DFT results

Formula & Case & Method & Result \\
\hline
wurtzite AlN doped with Hf (6.25% of cation sites), charge-compensated by cation vacancies (2.08% of cation sites) & (0001) film, 0% biaxial strain, one Al44Hf3N48 SQS, lowest-barrier unconstrained switching path found, 48 f.u. & r2SCAN+rVV10 & volume per cation at the transition state 21.61 Å3; c/a at the transition state 1.615; computed E_gap (at the transition state) 3.07 eV \\
sodium and yttrium co-doped ZnO, rocksalt phase, at 16.7% and 16.7% of the cation sites, respectively & zero stress, one Zn32Na8Y8O48 special quasirandom structure (SQS) & r2SCAN+rVV10 & cell volume normalized per cation site 21.61 Å3 \\